DFT results

crystal; system; theory; remark; initial-state oxygen 1s core-electron binding energy minus its mean value in the film without defects [eV]; initial-state chemical shift of the O 1s XPS binding energy from the same atom's defect-free value [eV]
InGaZnO4 in the amorphous phase; "O atom (bonded to 1 Ga and 3 Zn; 2.64 Å from the defect) at interstitial H (charge -1; as H on metal; nearest metals Zn at 1.7 Å, Zn at 1.7 Å, Ga at 2.2 Å, In at 2.8 Å and In at 3.0 Å)"; r²SCAN; "not checked against measurements; a learned potential made the glass; usually not the lowest form at this charge; without the cell's charged background, about 0.2 eV higher per unit of positive charge; with the core hole its sign may differ"; 0.10; -0.37
amorphous InZnO_x (In/Zn = 2/1); "O atom (bonded to 4 In; 3.55 Å from the defect) at interstitial H (charge -1; as a hydroxyl; nearest metals In at 2.5 Å, In at 2.8 Å, In at 2.8 Å, In at 3.1 Å and In at 3.4 Å)"; r²SCAN; "not checked against measurements; a learned potential made the glass; metals trap two of the electrons, and in HSE06 such forms are almost never as stable as charge +1; includes a lasting rearrangement of the glass; without the cell's charged background, about 0.2 eV higher per unit of positive charge; with the core hole its sign may differ"; -0.30; -0.19
amorphous multicomponent oxide with In, Ga and Zn cations in a mole ratio of 3:1:2; "O atom (bonded to 3 In and 1 Ga; 3.95 Å from the defect) at an O vacancy holding one H (charge -1; as H on metal; the missing O was bonded to 2 In and 2 Zn; nearest metals In at 1.3 Å, In at 1.7 Å, In at 2.8 Å, Zn at 3.8 Å and Ga at 3.8 Å)"; r²SCAN; "not checked against measurements; a learned potential made the glass; metals trap two of the electrons, and in HSE06 such forms are almost never as stable as charge +1; without the cell's charged background, about 0.2 eV higher per unit of positive charge; with the core hole its sign may differ"; 0.22; 0.04